Simulation summary

| compound | system | method | remark | Bader net atomic charge of the reacting La at the saddle point [e] | Bader net atomic charge of the reacting O at the saddle point [e] | Bader net atomic charge of the reacting Hf at the saddle point [e] | Bader net atomic charge of the reacting Cl at the saddle point [e] |
|---|---|---|---|---|---|---|---|
| OH-terminated hexagonal La₂O₃(0001) at a coverage of 10.0 OH nm⁻² | reaction HfCl4 → HfCl3* + Cl*, 1.20 nm² cell | r2SCAN+rVV10 | other bonds change too; the slab has a lower form; the surface has many forms, and lower ones may exist | 2.14 | -1.33 | 2.62 | -0.76 |